crystal	symmetry	case	method	remark	energy of formation [eV/atom]
Mg2CdZn2Te5 (magnesium cadmium zinc telluride)	I-4m2	-	DFT (r2SCAN)	-	-0.75
CoC4N2H8O4	C2/m	two-dimensional (2D) nanosheet, thickness 1 layer	r2SCAN+D3(BJ)	-	-0.57
GeBi2S4	R-3m	sheet, 1 layer	rVV10	-	-0.41
PtPdV6SiGe3	Pm	-	MS-PBEl	doubtful: it includes the strain energy of another functional's geometry	-0.38